Simulation summary

According to SCAN, Be8Cu2MgCd (space group P-4m2) (1 + 1 superlattice) (remark: doubtful: it includes the strain energy of another functional's geometry) has a formation energy of -0.02 eV/atom. According to PBE, ordered Hf0.5Zr0.5N (space group C2/m, #12) has a formation energy of -1.70 eV/atom.